DFT results

GaIn2Cd3P3Se3 (#8) by DFT (LDA) (remark: doubtful: it includes the strain energy of another functional's geometry) → mixing energy relative to CdInPSe and CdGaPSe in the R3m structure -2.393 meV per atom